Computed values

AlN (wurtzite), Y content 33.3% of cation sites, (0001) film, ε$_{xx}$ = ε$_{yy}$ = +2%, single SQS cell (Al$_{32}$Y$_{16}$N$_{48}$)
functional: r²SCAN
remark: the same calculation in r2SCAN+rVV10 missed its lab check
electromechanical coupling kt²: 16.5 %